Calculated properties

magnesium zinc selenide MgZnSe<sub>2</sub> [P-4m2, No. 115], at 1 GPa; GLLB-SC; theoretical minimum direct band gap 3.382 eV
RhSbSe [P2<sub>1</sub>3, No. 198], at 10 GPa; DFT-HSE06; theoretical minimum direct band gap 1.626 eV
calcium tin fluoride CaSnF<sub>6</sub> [C2/m, No. 12]; DFT-PBEsol; theoretical minimum direct band gap 5.648 eV
Sb<sub>3</sub>InSe<sub>2</sub>S<sub>2</sub>Te<sub>2</sub> [Cm, No. 8]; HSE06+D3(BJ); theoretical minimum direct band gap 0.787 eV